Computed values

- Hf1 Mo2 Si4 Zr1 (Pmm2, no. 25): RPBE density of states within about 0.2 eV of the Fermi energy 0.547 states/eV per atom
- B2 Ga2 N3 P1 (Pmm2, no. 25): vdW-DF-cx density of states within about 0.2 eV of the Fermi energy 0.184 states/eV per atom
- Mo1 S2 Se2 Sn1 (P3m1, no. 156): LDA density of states within about 0.2 eV of the Fermi energy 0.270 states/eV per atom
- Ga2BSb3 (P3m1), at 1.5 GPa: PBE density of states within about 0.2 eV of the Fermi energy 0.048 states/eV per atom
- In2GaAlSe6 (R3): r²SCAN+rVV10 (remark: doubtful) density of states within about 0.2 eV of the Fermi energy 0.011 states/eV per atom
- Co1 Se4 V1 (Cmmm, no. 65), at 10 gigapascals: r2SCAN density of states within about 0.2 eV of the Fermi energy 0.555 states/eV per atom
- hexagonal BaVSe3 (P6_3/mmc, no. 194), ε_biax = +1.5% in the (0001) plane: PBE density of states within about 0.2 eV of the Fermi energy 0.791 states/eV per atom, DOS spin polarization near E_F 74.97 %, largest on-site spin moment 1.069 Bohr magnetons, strain-induced change in total energy 2.602 meV/atom, half-trace of the in-plane stress tensor (compression negative) 1.124 GPa
- Co2 Fe5 Pd1 Pt2 (P4/mmm, no. 123): LDA density of states within about 0.2 eV of the Fermi energy 1.562 states/eV per atom, DOS spin polarization near E_F -9.91 %, largest on-site spin moment 2.654 Bohr magnetons
- Fe2Co2Pd (I4mm): LDA (remark: doubtful) density of states within about 0.2 eV of the Fermi energy 0.838 states/eV per atom, DOS spin polarization near E_F -30.01 %
- Ge1 Pt6 Si2 (P-6, no. 174), ε_biax = +1.5% in the (0001) plane: r2SCAN density of states within about 0.2 eV of the Fermi energy 0.186 states/eV per atom, strain-induced change in total energy 4.203 meV/atom, half-trace of the in-plane stress tensor (compression negative) 2.949 GPa
- Nb1 Se2 Te2 W1 (P3m1, no. 156): LDA density of states within about 0.2 eV of the Fermi energy 0.565 states/eV per atom
- WMoGe2Si2 (C2/m), +1.5% biaxial strain in the (010) plane, other dimensions held: PBEsol density of states within about 0.2 eV of the Fermi energy 0.172 states/eV per atom, strain-induced change in total energy 9.734 meV/atom, half-trace of the in-plane stress tensor (compression negative) 7.149 GPa
- CeSb (Fm-3m), -2% biaxial strain in the (001) plane: LDA (remark: doubtful) density of states within about 0.2 eV of the Fermi energy 4.099 states/eV per atom, DOS spin polarization near E_F 95.99 %
- cubic double perovskite strontium chromium rhenium oxide, ε_biax = -1% in the (001) plane: PBE (remark: doubtful) density of states within about 0.2 eV of the Fermi energy 0.249 states/eV per atom, DOS spin polarization near E_F -99.86 %, largest on-site spin moment 2.305 Bohr magnetons, strain-induced change in total energy 2.599 meV/atom, half-trace of the in-plane stress tensor (compression negative) -3.349 GPa
- Cu3 Ni1 (C2/m, no. 12), +2.25% equibiaxial strain in (001), other strain components zero: PBE density of states within about 0.2 eV of the Fermi energy 0.542 states/eV per atom
- Au1 Cl6 Cs2 P1 (P4/mmm, no. 123): r2SCAN (remark: doubtful: the k-mesh, or the interpolation on it, may be too coarse) density of states within about 0.2 eV of the Fermi energy 0.124 states/eV per atom